First-principles data

AlIr6Zr (P4/mmm, no. 123), uniaxially strained by +2% along [001] by PET-MAD-S 1.6 (machine-learned potential) → elastic strain energy 4.176 meV atom⁻¹, applied uniaxial stress (σ > 0 for tension) 4.611 GPa